Computed values

tetragonal Al₄CN₂O (I4̄2m, tetragonal) was studied in RPA@r2SCAN, where its formation energy equals -1.53 eV/atom.